DFT results

crystal & system & theory & remark & impurity-induced excess boundary resistance (resistance × area) [fΩ m²] & specific resistance [fΩ m²] & mean electron reflectance [%] & Landauer conductance per unit cross-sectional area [×10¹⁵ S/m²] \\
\hline
Mn at the Σ5 (310)[001] symmetric tilt grain boundary in fcc Ir & substituting for Ir, 4.28 solute atoms per nm² & r2SCAN + Landauer transport & this method missed its lab check on pure metals' clean boundaries; the solute changed the boundary's structure; what a magnetic solute adds depends strongly on the functional; may not be converged & -0.013 & 0.776 & 61.3 & 0.7904 \\